Ba₂SrTi₃O₉ (Amm2, #38), (001) biaxial strain, ε_∥ = +2.4%, ε_⊥ = 0
functional: PBEsol
calculated direct band gap: 2.562 eV

Pb₂AlNbO₆ (P4/mmm, #123), under biaxial strain of -1% in the (001) plane
functional: HSE06@PBE
calculated direct band gap: 2.536 eV

Hf₂ZrSnO₈ (Pmm2, #25)
functional: PBEsol
calculated direct band gap: 2.381 eV

ordered W₀.₂₅Mo₀.₇₅Te₂ (Pmm2, #25), under biaxial strain of -0.8% in the (010) plane
functional: r2SCAN+rVV10
calculated direct band gap: 0.865 eV